r2SCAN+D3(BJ)-ATM gives the Li2MgO4Ti (100) surface [I-4m2, #119] (10.1 Å film) a CBM depth below vacuum of 3.57 eV.
HSE06 gives N substituting for O (5-fold site) in NaLiCO3 [P-62m] (1 in 18) a calculated maximum bandgap in the neighbourhood of the Fermi energy of 3.531 eV, a calculated electronic gap between occupied and empty levels of 3.531 eV, a total spin moment per cell of 1 Bohr magnetons and a maximum local spin moment of 0.441 Bohr magnetons.
r2SCAN predicts that the AlIr8 (001) surface [I4/mmm, #139] (5.8 Å film) has a surface energy of 2.91 J m⁻².
PBEsol predicts that a neutral vacant Bi site (Va_Bi) in Bi2GaHf3Zr3 [P-62m, #189] (27-atom cell) has an electronic density of states near the Fermi level (within about 0.4 eV) of 0.667 states/eV per atom.
HSE03 gives Fe2P-type GePt2 an electronic density of states near the Fermi level (within about 0.4 eV) of 0.205 states/eV per atom.
r2SCAN gives the Au2GeSb (001) surface [Pmmn, #59] (14.8 Å film) a mean nearest-neighbour distance of 2.714 Å, a height difference between the highest and lowest nuclei in the film of 13.18 Å and a minimum nearest-neighbour distance of 2.660 Å.
PBEsol gives Fe3MnTe4 [P-43m, #215] (remark: not the ground state) a density of 7.288 g/cm³, a mean nearest-neighbour distance of 2.472 Å, a cell parameter a of 5.507 Å and an average bond length from Fe to its 4 closest atoms of 2.457 Å.
PBEsol gives Pb substituting for Sn in Pd2CuSn [P4/mmm] (1 in 8) an electronic density of states near the Fermi level (within about 0.4 eV) of 0.412 states/eV per atom.
vdW-DF3-opt1 predicts that CaCuNSr [Cmcm, #63] has a ΔEf of -0.59 eV per atom.
HISS predicts that FO7Ta3 [Cmmm, #65] has a calculated direct band gap of 5.264 eV.
r2SCAN predicts that AlInN2O2Zn2 [Pc, #7] has a ΔEf of -1.26 eV per atom.
r2SCAN+SOC predicts that Sb substituting for Sn in Nb3Mo3SnGe [R3] (1 in 4) has an electronic density of states near the Fermi level (within about 0.4 eV) of 0.422 states/eV per atom.